1. pristine Cu(111), one impact of a neutral 75 eV Ar atom, normal incidence, aimed at a point 0.1 Å from the middle of the widest gap between the top atoms, trajectory passing 1.36 Å and 1.47 Å from two topmost Cu atoms, slab at 0 K: r2SCAN molecular dynamics (remark: not checked against measurements; one trajectory, not a mean) residual broken-bond count in the slab 0.00